First-principles data

| crystal | space group | system | theory | remark | result | experiment |
|---|---|---|---|---|---|---|
| ordered Mg0.2Hg0.6Zn0.2Te | R3m, no. 160 | under an applied pressure of 4.5 GPa | PBEsol | - | V/N 30.2 Å³/atom | - |
| Lu3BiSb2O6 | C2/m, no. 12 | - | PBEsol | doubtful: the k-mesh, or the interpolation on it, may be too coarse | DOS near EF (about ±0.4 eV) 0.184 states/eV per atom; energy of mixing ΔE_mix (reference states: LuBiO2 and LuSbO2, both in space group R-3m) -0.978 meV/atom | - |
| YCo2Ge2 | I4/mmm, no. 139 | (001) biaxial strain, ε = +1.5% | LDA | - | V/N 15.2 Å³/atom | - |
| alpha-beryllium oxide | - | - | PBEsol on HSE06 bands+SOC | - | directionally averaged electron mobility at 300 K 451.4 cm²/Vs; μe in the basal plane at 300 K 444.0 cm²/Vs; electron mobility (∥ c, 300 K) 466.4 cm²/Vs; electron mobility μn (avg. in strained plane, T = 300 K) 455.2 cm²/Vs; electron mobility μe normal to the strain plane at 300 K 444.0 cm²/Vs | - |
| Rb4SSe | P4/mmm | - | r2SCAN | - | static dielectric constant ε0 5.8 | - |
| InAlMo2O8 | P-3m1 | +0.5% biaxial strain in the (0001) plane | TPSS | - | strain-induced change in total energy 0.287 meV/atom; average in-plane stress (tensile positive) 0.794 GPa | - |
| Li4BrCl3 | Amm2 | - | HSE06 | - | theoretical min. direct gap 6.508 eV | - |
| CsIrTe2 | R-3m | +2.25% uniaxial strain along [0001], other dimensions held | r2SCAN | - | lowest optical phonon frequency at Γ (imaginary shown as negative) 45.27 1/cm; mean clamped-ion dielectric constant 10.75; n∞ (orientational average) 3.279 | - |
| Al2PAs | P-4m2 | at 1 GPa | r2SCAN | - | lowest optical phonon frequency at Γ (imaginary shown as negative) 129.1 1/cm; mean phonon thermal conductivity κph at a temperature of 300 K 66.98 W/(m K); phonon thermal conductivity κph in the plane normal to c at 300 K 71.58 W/(m K); lattice contribution to the c-axis thermal conductivity at 300 K 57.81 W/(m K); isotropic average of the lattice thermal conductivity tensor at 300 K in the absence of isotopic disorder 66.98 W/(m K) | - |
| LuGa4AlP6 | P3m1 | - | PET-OMat-S (machine-learned potential) | without LO-TO splitting | highest-frequency Γ mode without LO–TO splitting 441 1/cm | - |
| Ag3TiF7 | R3m, no. 160 | +2% strain along the [11-20] axis, no transverse cell relaxation | r2SCAN | - | theoretical min. direct gap 2.053 eV | - |
| CoPdP | P4/nmm, no. 129 | - | N12 | - | lowest optical phonon frequency at Γ (imaginary shown as negative) 106.1 1/cm | - |
| NaLiCdO2 | C2/m, no. 12 | (001) biaxial strain, ε = +0.75% | r²SCAN+D3(BJ) | - | V/N 12.6 Å³/atom | - |
| IrPTe | Pmn21 | - | r²SCAN-L | - | harmonic average of the effective mass of holes over crystal directions 0.291 mₑ | - |
| Zr2Ge | I4/mcm, no. 140 | - | PET-OMat-S (machine-learned potential) | - | lowest optical phonon frequency at Γ (imaginary shown as negative) 118.2 1/cm | - |
| V4Cr | R-3m, no. 166 | - | vdW-DF3-opt1 | - | DOS near EF (about ±0.2 eV) 1.374 states/eV per atom | - |
| LaCoP | I4_1md, no. 109 | (001) biaxial strain, ε = -0.8% | PBEsol+DMFT | - | largest lasting magnetic moment of any d shell in the paramagnetic regime 0.353 Bohr magnetons; largest instantaneous d-electron local moment 1.455 Bohr magnetons; m*/m_band 1.471 | - |
| MgHg2Zn5S8 | P3m1 | - | PBEsol | doubtful | mean clamped-ion dielectric constant 6.832; mean phonon thermal conductivity κph at a temperature of 300 K 3.181 W/(m K); phonon thermal conductivity κph in the plane normal to c at 300 K 4.135 W/(m K); lattice contribution to the c-axis thermal conductivity at 300 K 1.275 W/(m K); isotropic average of the lattice thermal conductivity tensor at 300 K in the absence of isotopic disorder 3.303 W/(m K); n∞ (orientational average) 2.614 | - |
| TiIrBi | F-43m | - | MGGAC | - | me* 0.71 mₑ | - |
| D022 tantalum trialuminide | - | - | r2SCAN | - | mass per unit volume 6.952 g/cm3; ⟨dNN⟩ 2.712 Å; cell parameter a 3.836 Å; length of lattice vector c 8.503 Å; mean distance between the tantalum site and the 12 closest atoms 2.813 Å | density = 7.02 g/cm³ (298 K), a = 3.84 Å (tI8) |
| RuRhPtAl3 | Amm2 | - | r2SCAN | - | formation energy -1.05 eV/atom | - |
| NiSn4 | I4/mmm, no. 139 | (001) biaxial strain, ε = +2.4% | r2SCAN | - | lowest optical phonon frequency at Γ (imaginary shown as negative) 13.44 1/cm | - |
| LiLa2AuO2S2 | P-4m2, no. 115 | - | PBEsol | without LO-TO splitting | highest-frequency Γ mode without LO–TO splitting 460 1/cm | - |
| Y3Co2Ga | P4/mmm, no. 123 | - | PBEsol | - | stiffness matrix element C33 108.2 GPa; stiffness matrix element C44 38.82 GPa; maximum atom-resolved spin moment 0.754 Bohr magnetons; Voigt-Reuss-Hill Poisson ratio ν_VRH 0.305; vL (polycrystal) 4.527 km s⁻¹; transverse elastic wave velocity in the polycrystal 2.397 km s⁻¹ | - |
| silver arsenate | P-43n, no. 218 | (001) biaxial strain, ε = +3% | PET-OMAD-S (machine-learned potential) | - | lowest optical phonon frequency at Γ (imaginary shown as negative) -27.06 1/cm | - |
| Pt8NiPd | P4/m, no. 83 | (001) biaxial strain, ε = +1.6% | HSEsol | - | magnetization M 0.51 μ_B/atom | - |
| AuCd-type MoPt | - | +3.6% shear, axes [010] and [001] | r²SCAN+SOC | - | theoretical band gap Eg 0.00 eV | - |
| IrRh2Al4 | Cmmm, no. 65 | - | LDA | - | theoretical band gap Eg 0.00 eV | - |
| W2MoSi6 | Fmmm, no. 69 | - | PBEsol | - | bulk modulus B0 228 GPa | - |
| Au2HgSiSe2Te2 | Fmm2, no. 42 | - | PBEsol | - | formation energy -0.06 eV/atom | - |
| Y3RhIn2Al3 | P-62m, no. 189 | - | r2SCAN | - | formation energy -0.75 eV/atom | - |
| Pt4Au | C2/m, no. 12 | - | optB88-vdW | - | DOS near EF (about ±0.2 eV) 1.543 states/eV per atom | - |